O-covered Mo(110) (0.50 ML, threefold sites, 2×1), surface Mo atom (bonded to 2 O and 10 Mo, and to Cl of the adsorbate; 1.1 Å below the adsorbate-free surface's top heavy atom) beside reacted SiHCl3 (split into Cl2HSi (on O) and Cl (on Mo)), at a coverage of 0.89/nm² | r2SCAN on r2SCAN+rVV10 geometries (remark: other products may be lower) | atoms-in-molecules (AIM) charge on Mo in the ground state: 0.61 e | Bader charge on core-ionised Mo, counting the hole's positive charge: 0.17 e
pristine monoclinic HfO₂(1̄11), Mo atom (bonded to 2 O and 2 Cl, and to 2 O of the surface) of intact adsorbed MoO2Cl2, at a coverage of 0.76/nm² | r2SCAN on r2SCAN+rVV10 geometries | atoms-in-molecules (AIM) charge on Mo in the ground state: 2.59 e